Simulation summary

- Pr2SeS2 (Pnma, #62): HSE06+D3 (remark: 4f levels left out) theoretical least direct gap 1.06 eV, theoretical band gap with spin-orbit coupling 1.02 eV
- SnGe2Si (I-42d, #122): HSE06 theoretical least direct gap 1.06 eV, theoretical band gap with spin-orbit coupling 0.87 eV
- Tl10Sr12O17 (P-3m1): HSE06 theoretical least direct gap 2.87 eV, theoretical band gap with spin-orbit coupling 2.76 eV, density 7.16 g/cm³, energy above competing phases -1 meV/atom
- RbCa2Th2Ti4VO16 (C2/c): HSE06 theoretical least direct gap 1.62 eV
- Ca2WO5 (P21/c): HSE06 theoretical least direct gap 4.24 eV, theoretical band gap with spin-orbit coupling 4.18 eV
- Cs11La13N2Se18S5 (Pm): HSE06 theoretical least direct gap 2.18 eV
- KGeTaO5 (Pna21, #33): HSE06 theoretical least direct gap 5.68 eV
- MgAuScO3 (R3m, #160): HSE06 theoretical least direct gap 3.25 eV, theoretical band gap with spin-orbit coupling 2.98 eV
- AgBi2O4 (P4/ncc, #130): HSE06 theoretical least direct gap 1.89 eV
- GdBO3 (R-3c, #167): r2SCAN theoretical least direct gap 4.68 eV
- BeSiP2 (R32, #155): HSE06 theoretical least direct gap 1.40 eV, density 1.99 g/cm³, energy above competing phases 248 meV/atom
- Ta2WMo2O14 (R-3m, #166): r²SCAN+rVV10 theoretical least direct gap 2.34 eV